First-principles data

TiV2MoO10 (P4), neutral F interstitial, 28-atom cell by r2SCAN → maximum host-atom displacement 2.690 angstrom
Yb₄As₃ (I-43d), neutral Nᵢ, cell size N_atoms = 28 by r2SCAN → maximum host-atom displacement 0.151 angstrom
PtPdSn4 (P4/mmm), neutral Pd interstitial, 24-atom cell by r2SCAN → maximum host-atom displacement 0.057 angstrom
Sc₄As₂SeS (P2/m), neutral Nᵢ, cell size N_atoms = 32 by r2SCAN → maximum host-atom displacement 0.466 angstrom
Ba₂Sr₇ (P-31m), neutral Hᵢ, cell size N_atoms = 27 by r2SCAN → maximum host-atom displacement 0.147 angstrom
LaIrCoP₂ (I-4m2), neutral Cᵢ, cell size N_atoms = 25 by r2SCAN → maximum host-atom displacement 0.045 angstrom
VAu (P4/nmm), neutral Oᵢ, cell size N_atoms = 32 by r2SCAN → maximum host-atom displacement 0.348 angstrom
TiIn3 (I4/mmm), neutral C interstitial, 36-atom cell by r2SCAN → maximum host-atom displacement 0.208 angstrom